First-principles data

A surface Ru atom (bonded to 9 Ru, and to F of the adsorbate; 1.2 Å below the adsorbate-free surface's top heavy atom; one of 3 alike) beside reacted SF6 (split into F3S (with no bond to the surface) and 3 × F (on Ru)) on Ru(0001)-(2×2) with 0.25 ML of O in hcp sites (at a coverage of 0.99/nm²) was studied in r2SCAN+rVV10 (remark: other products may be lower), where its d_min(Ru–Ru) equals 2.55 angstrom, its longest Ru–Ru bond length equals 2.77 angstrom and its r(Ru_surf–F_ads) equals 2.08 angstrom.